- a single W adatom on two layers of pseudomorphic Cu on Rh(111): PBEsol (remark: not checked against measurements; a lower site may have been missed; the adatom is metastable, as it's lower once it enters or rearranges the surface; it's partly embedded in the top layer; functionals disagree on its spin; the added element's arrangement is assumed) E_a for hopping along the fast-diffusion direction 0.441 eV, barrier for replacement of a surface-layer atom by the adatom (exchange process) 0.178 eV
- a single In adatom on Ir(100): RPBE (remark: the same calculation in r2SCAN+rVV10 missed its lab check on barriers) E_a for hopping along the fast-diffusion direction 0.395 eV
- Y adatom on Cu(100): RPBE (remark: the same calculation in r2SCAN+rVV10 missed its lab check on barriers) E_a for hopping along the fast-diffusion direction 0.269 eV
- Pd adatom on Al(100): PBEsol (remark: the same calculation in r2SCAN+rVV10 missed its lab check on barriers; the adatom is partly embedded, or the surface buckles under it) E_a for hopping along the fast-diffusion direction 1.513 eV
- a single W adatom on one layer of pseudomorphic Ru on Pt(111): r²SCAN+rVV10 (remark: not checked against measurements; the adatom is metastable, as it's lower once it enters or rearranges the surface; the program warned about an electronic state; the slab's magnetism may be an artefact; the added element's arrangement is assumed) E_a for hopping along the fast-diffusion direction 0.445 eV, barrier for replacement of a surface-layer atom by the adatom (exchange process) 0.707 eV